crystal	symmetry	functional	formation energy from the elements [eV/atom]
Cu3TaTe4	P-43m	r2SCAN+rVV10	-0.29
NiMnF6	R-3	HSE06	-2.46
NiAsO3	P-31m	r2SCAN+U	-1.31
La2AuIn3	Pmm2	r2SCAN+rVV10	-0.74
GeBrF	P212121	r2SCAN+rVV10	-1.35
cobalt digermanide (CoGe2)	Cmce	r2SCAN	-0.01
Pt6Cu5	P1	r2SCAN	-0.13
Ag16Zn8MoSi7O32	P1	r2SCAN	-1.54
Na2Y2B2TeO10	P21/c	r2SCAN	-2.65
HgBeSe2	I-42d	r2SCAN	-0.57
CsBaAsS4	Pnma	r2SCAN	-1.26
HfSn15S32	R-3m	r2SCANh	-0.56
Gd2Os	I4/mmm	r2SCAN	-0.15
NiIr7N16	P1	r2SCAN	0.32
SrRh6B4	P6/mmm	r2SCAN	-0.47
Zn2BeO3	Imm2	r2SCAN+rVV10	-2.06